Calculations on cubic AlBa2O6Sb (111) [Fm-3m] (terminated by half a layer of Al, with BaO3 beneath) with DFT-r2SCAN yield an Al surface-atom displacement along the outward normal, referenced to the slab center of -0.73 Å. Calculations on orthorhombic O9Te2V2 (110) [Fdd2] (O-terminated, with O, O, Te, VO, TeO, VO3 and 2 O beneath) with DFT-r2SCAN yield an O surface-atom displacement along the outward normal, referenced to the slab center of 0.09 Å. With r2SCAN+rVV10, we obtain for the (210) surface of Ba2HfTe2S2 [I4/mmm] (ending in Ba2HfTe2S2 over Ba2HfTe2S2) a Te surface-atom displacement along the outward normal, referenced to the slab center of 0.48 Å, a Ba surface-atom displacement along the outward normal, referenced to the slab center of -0.36 Å, a Hf surface-atom displacement along the outward normal, referenced to the slab center of -0.25 Å and a S surface-atom displacement along the outward normal, referenced to the slab center of -0.13 Å. With DFT-r2SCAN, we obtain for orthorhombic AuP3Pr2 (101) [Pnma] (terminated by half a layer of P, with P beneath) a P surface-atom displacement along the outward normal, referenced to the slab center of -0.28 Å.